Computed values

Task: estimate the HSE06 (relaxed in HSE06) result for interstitial H in amorphous In-Si-Zn oxide (In:Si:Zn = 3:1:2) (145-atom sample no. 5, Fermi level at the conduction band minimum, against ½H2) (remark: a learned potential made the glass; not checked against measurements).
Answer: formation energy at the most stable site in charge state +1 -1.09 eV and minimum E$_{form}$ over sites (q = -1, non-hydride structures omitted at q = -1) 0.33 eV

Q: What does DD-PBE0 give for interstitial H in amorphous In-Ga-Sn-O with an In:Ga:Sn atomic ratio of 4:1:1 (Δμ = 0 relative to ½H$_{2}$, E$_{F}$ = CBM, sample 2 with 155 atoms) (remark: a learned potential made the glass; not checked against measurements)?
A: The formation energy at the most stable site in charge state +1 is -1.16 eV and the minimum E$_{form}$ over sites (q = -1, non-hydride structures omitted at q = -1) is 0.44 eV.

Task: estimate the HSE06 (relaxed in HSE06) result for a-In-Sn-O (In:Sn = 5:1) containing an H_i defect (Δμ = 0 relative to ½H$_{2}$, E$_{F}$ = CBM, sample 6 with 155 atoms) (remark: a learned potential made the glass; not checked against measurements).
Answer: formation energy at the most stable site in charge state +1 -1.70 eV and minimum E$_{form}$ over sites (q = -1, non-hydride structures omitted at q = -1) 1.31 eV

Q: What does HISS give for a-In-Ga-O (In:Ga = 2:1) containing an H_i defect (Δμ = 0 relative to ½H$_{2}$, E$_{F}$ = CBM, sample 3 with 180 atoms) (remark: a learned potential made the glass; not checked against measurements; includes a lasting rearrangement of the glass)?
A: The minimum formation energy across sites in the -1 charge state (O–H configuration with two electrons trapped nearby) is -0.22 eV.